Computed values

Task: estimate the DFT-LDA result for Ga3Te (Fm-3m).
Answer: cell volume per atom 20.7 Å³/atom

Q: What does DFT (PBE) give for L1₂-ordered Pt3Ag (ε = -4.5% along [001], all other strain components zero)?
A: The electronic density of states near the Fermi level (within about 0.2 eV) is 0.893 states/eV per atom, the Fermi velocity averaged over the Fermi surface is 4.249 10⁵ m/s, the E(ε) − E(0) is 28.72 meV atom⁻¹ and the uniaxial normal stress (compression negative) is -13.40 GPa.

Q: What does HSE06 hybrid DFT give for Mg2AsCl (R3m) (-3% biaxial strain in the (0001) plane)?
A: The calculated min. direct gap is 0.532 eV.

Task: estimate the r2SCAN+SOC result for Sn2In4Au3 (P-3m1) (uniaxial strain ∥ [0001]: +2.25%).
Answer: electronic density of states near the Fermi level (within about 0.2 eV) 0.325 states/eV per atom

Q: What does r2SCAN meta-GGA give for Cd2Hf (Fd-3m)?
A: The electronic density of states near the Fermi level (within about 0.2 eV) is 1.116 states/eV per atom.

Task: estimate the PBE+D3(BJ) result for SnGeO4 (I-4m2) (uniaxial strain ∥ [001]: -1.2%).
Answer: lowest zone-centre optic mode frequency (negative when imaginary) 126.7 1/cm

Task: estimate the GFN1-xTB (tight binding) result for AlB4N5 (R3m) (remark: without LO-TO splitting).
Answer: ω_max(Γ) 1129 1/cm

Task: estimate the DFT (PBE) result for Sr2CrWO6 (Fm-3m).
Answer: electronic density of states near the Fermi level (within about 0.2 eV) 0.149 states/eV per atom, spin polarization around the Fermi energy -100 % and maximum local spin moment 2.265 Bohr magnetons